Q: What does GGA-PBEsol give for In₃B₂As₅ (R3m, rhombohedral)?
A: The volume is 22 Å³ per atom.

When B6Si (phase not stated) is measured, the formation enthalpy is -122 kJ/mol.
Task: estimate the RPA@r2SCAN result for B₆Si (R3̄m, rhombohedral).
Answer: enthalpy of formation 0.0 eV per atom